Formula; Symmetry; Functional; Result
C6H8Ag5N3O11S2; C2/m, #12; r2SCAN+rVV10; "hole mass 3° off the c-axis 1.6 m_e; hole effective mass at 3° from the normal to the bc plane 7.5 m_e"
BaPoTeO6; P312, #149; r2SCAN; "valence-band hole effective mass within the ab plane 3.8 m_e; m_h* along c 10 m_e"
Cs3ThF7; Cm, #8; r2SCAN; "hole mass along an axis tilted 10° from [101] 17 m_e; hole eff. mass (b direction) 39 m_e"
C9H10ClNO3; Cc, #9; r2SCAN+rVV10; "hole effective mass at 3° from the normal to the bc plane 2.9 m_e; hole mass 3° off the c-axis 6.6 m_e"